First-principles data

GGA-PBEsol run on Cs₂O₈PbS₂ (R3̄m, No. 166) finished: one-third of the trace of the high-frequency dielectric tensor = 3.109, n∞ (orientational average) = 1.763, Δn (ne − no) = -0.079
r2SCAN+D3(BJ)-ATM run on BCdLiO₃ (P1̄, No. 2) finished: one-third of the trace of the high-frequency dielectric tensor = 3.118, n∞ (orientational average) = 1.766